Computed values

Crystal; System; Theory; Remark; Result
Si2H6* → SiH3SiH2* + H* on acac-precovered Rh(111) (1.9 acac/nm²); 1.57 nm² cell, acac: acetylacetonate; harmonic transition-state theory on rev-vdW-DF2; "this method missed its lab check on clean surfaces' barriers; any barrier to entering the layer is left out; the saddle is mainly another motion than the bond's breaking"; log10 of the reactive sticking probability at 300 °C, assuming no blocking by the layer -6.0
antipolar orthorhombic (Pbca) ZrO2 doped with 6.25 cat.% Sc, charge-compensated by oxygen vacancies on 1.56% of the O sites; polar-phase (111) in-plane lattice, ε_∥ = +3%, this phase in its lowest-energy epitaxial orientation, single quasirandom Zr30Sc2O63 supercell; r2SCAN; not checked against measurements; "shortest edge length of the pseudo-cubic unit cell 5.120 angstrom; length of the middle pseudocubic axis 5.173 angstrom; longest pseudocubic lattice constant 5.317 angstrom"
gas-phase dissociative electron attachment e⁻ + GaCpMe → GaMe + Cp⁻; -; B2GP-PLYP-D3(BJ)//ωB97X-D3(BJ); not checked against measurements; thermochemical threshold at 0 K -0.51 eV
gas-phase reaction Al(CH2CHCH2)(N(CH3)2)2 → Al(N(CH3)2)2 + CH2CHCH2; -; PBE0-D3(BJ); not checked against measurements; "298 K enthalpy of reaction 267.2 kJ/mol; entropy of reaction at 298 K and 1 bar 171 J/(mol K)"